Sc2TlRbTe4 [P-6m2]
functional: DFT-PBEsol
directionally averaged hole effective mass (harmonic mean): 0.338 m_e
VRH shear modulus G: 20.40 GPa
VRH Young's modulus: 51.37 GPa
second-order elastic constant C11: 58.02 GPa
second-order elastic constant C12: 21.97 GPa

Ge5H10N2Te2 [C2/c], at p = 6 GPa
functional: r²SCAN+rVV10
remark: doubtful
directionally averaged hole effective mass (harmonic mean): 0.971 m_e

C4H12CdI2N4Se4 [Fdd2]
functional: DFT (LDA)
directionally averaged hole effective mass (harmonic mean): 2.226 m_e

ZrSiC2 [P3m1]
functional: DFT (r2SCAN)
directionally averaged hole effective mass (harmonic mean): 0.344 m_e

YBaBS4 [C2/m]
functional: DFT (r2SCAN)
directionally averaged hole effective mass (harmonic mean): 0.852 m_e

Ba3GeTe4 [P4/mmm]
functional: DFT (r2SCAN)
directionally averaged hole effective mass (harmonic mean): 0.488 m_e
median optical excitation energy: 3.070 eV

Ga4CdAs4Se [R3m]
functional: AK13
directionally averaged hole effective mass (harmonic mean): 0.190 m_e

HgSn2Pb2S5 [Cm]
functional: GLLB-SC
remark: doubtful
directionally averaged hole effective mass (harmonic mean): 0.608 m_e

C6H14N2O10 [P-1]
functional: r²SCAN+D4
remark: doubtful
directionally averaged hole effective mass (harmonic mean): 2.697 m_e

ZnN6 [C2], biaxial ε∥ = -1%, (001) plane
functional: AM05
directionally averaged hole effective mass (harmonic mean): 2.063 m_e

C12H12N2Te2 [P-1]
functional: DFT (LDA)
directionally averaged hole effective mass (harmonic mean): 1.314 m_e

36H-silicon carbide [P3m1], under +6.75% shear between [0001] and [11-20]
functional: GFN1-xTB (tight binding)
remark: doubtful: the result may have an error that comes from the set-up or the analysis
directionally averaged hole effective mass (harmonic mean): 1.678 m_e
experiment: unstrained SiC (4H, P63mc): hole mass 1 m_e (density-of-states)

anticotunnite lithia
functional: hybrid DFT (HSE06)
remark: doubtful
directionally averaged hole effective mass (harmonic mean): 1.440 m_e

Cu3SrGe4O12 [Im-3]
functional: DFT (LDA)
remark: doubtful
directionally averaged hole effective mass (harmonic mean): 4.617 m_e

3R-CuLaO2, biaxial ε∥ = -0.8%, (10-10) plane
functional: r²SCAN+D4
remark: doubtful
directionally averaged hole effective mass (harmonic mean): 1.979 m_e

CuGdF6 [R-3m], same cell size and shape as LaCuF6
functional: MS-PBEl
remark: doubtful
directionally averaged hole effective mass (harmonic mean): 1.450 m_e